According to PET-OMAD-S (machine-learned potential), AgAlSeS [P-4, no. 81] (2 + 2 superlattice) has a shear modulus (Hill average) of 17.89 GPa and a Young's modulus (Hill average) of 49.09 GPa.
At the PET-OMat-S (machine-learned potential) level, Ti2Ni2SiGe [R3m, no. 160] (1 + 1 superlattice) shows a shear modulus (Hill average) of 86.46 GPa, a Young's modulus (Hill average) of 217.5 GPa, a Poisson's ratio (Hill average) of 0.258, a longitudinal speed of sound in a polycrystal of 6.717 km/s, a transverse speed of sound in a polycrystal of 3.837 km/s and an elastic Debye temperature of 517.1 K.
At the PET-OMAD-S (machine-learned potential) level, HfZrV2Re2 [Pmma, no. 51] (2 + 2 superlattice) shows a shear modulus (Hill average) of 45.11 GPa, a Young's modulus (Hill average) of 125.0 GPa, a Poisson's ratio (Hill average) of 0.385, a longitudinal speed of sound in a polycrystal of 4.391 km/s, a transverse speed of sound in a polycrystal of 1.897 km/s and an elastic Debye temperature of 251.0 K.
According to MACE-MPA-0+D3(BJ) (machine-learned potential), WMoSe2S2 [P-6m2] (2 + 2 superlattice) has a shear modulus (Hill average) of 35.66 GPa, a Young's modulus (Hill average) of 87.74 GPa, an elastic constant C11 of 215.2 GPa, an elastic constant C12 of 45.14 GPa, an elastic constant C13 of 13.94 GPa and an elastic constant C33 of 46.21 GPa.
At the PET-OMat-S (machine-learned potential) level, SnGeSi4 [Pmma] (2 + 2 superlattice) shows a shear modulus (Hill average) of 45.45 GPa, a Young's modulus (Hill average) of 112.2 GPa, a Poisson's ratio (Hill average) of 0.234, a Vickers hardness (empirical estimate) of 6.863 GPa, a longitudinal speed of sound in a polycrystal of 6.010 km/s and a transverse speed of sound in a polycrystal of 3.540 km/s.
At the PET-OMAD-S (machine-learned potential) level, YAuZn [I4mm] shows a shear modulus (Hill average) of 21.45 GPa, a Young's modulus (Hill average) of 59.38 GPa, an elastic constant C11 of 101.0 GPa, an elastic constant C12 of 67.40 GPa, an elastic constant C13 of 83.08 GPa and an elastic constant C33 of 115.7 GPa.
According to PET-OMAD-S (machine-learned potential), Be2YNbSiGe [P3m1, no. 156] (1 + 1 superlattice) has a shear modulus (Hill average) of 111.2 GPa, a Young's modulus (Hill average) of 257.1 GPa and a highest zone-centre vibration of the computed cell of 649.4 cm⁻¹.
At the SevenNet-0 (machine-learned potential) level, Cu2InSb [Pmn21, no. 31] shows a shear modulus (Hill average) of 7.58 GPa, a Young's modulus (Hill average) of 21.99 GPa and a highest zone-centre vibration of the computed cell of 171.5 cm⁻¹.